- LaTi2CoPd [I4mm]: HSE06 hybrid DFT lowest optical-branch frequency at the BZ center (negative for an imaginary mode) 108.6 cm^-1
- CSi3 [No. 187], +2.25% biaxial strain in the (0001) plane, other dimensions held: GFN1-xTB (tight binding) lowest optical-branch frequency at the BZ center (negative for an imaginary mode) 90.17 cm^-1
- O2P2S [No. 164]: DFT (PBEsol) lowest optical-branch frequency at the BZ center (negative for an imaginary mode) 96.98 cm^-1
- AgSbSe [No. 12]: DFT (PBEsol) lowest optical-branch frequency at the BZ center (negative for an imaginary mode) 33.55 cm^-1
- Al2As2BiIn [No. 156], on the lattice of InAl2As2Sb: SevenNet-0 (machine-learned potential) lowest optical-branch frequency at the BZ center (negative for an imaginary mode) 35.53 cm^-1
- beta-InSe, +2% uniaxial strain along [1-100], other dimensions held: rVV10 lowest optical-branch frequency at the BZ center (negative for an imaginary mode) 14.82 cm^-1
- rock-salt OSr, -1.6% uniaxial strain along [111]: r2SCAN meta-GGA lowest optical-branch frequency at the BZ center (negative for an imaginary mode) 216.9 cm^-1, ε_∞ (isotropic average) 3.522, n_avg (long-wavelength limit, mean over directions) 1.877, birefringence Δn (n_e − n_o) -0.007; vs measured: unstrained OSr (Fm-3m): electronic permittivity 3.31 (square of refractive index, labelled sodium D line), refractive index 1.871 (at 589 nm)
- Al2CuZr [No. 63]: DFT (PBEsol) lowest optical-branch frequency at the BZ center (negative for an imaginary mode) 109.3 cm^-1, λ_e-ph 0.805, electron MFP at 300 K 2.384 nm